Simulation summary

Compound	Space group	Case	Theory	Mean density of states in a window of roughly ±0.4 eV centred on E_F [states/eV per atom]
rhombohedral Bi2Ge3Te6	R3m, No. 160	under biaxial strain of +0.5% in the (0001) plane	rev-vdW-DF2	0.245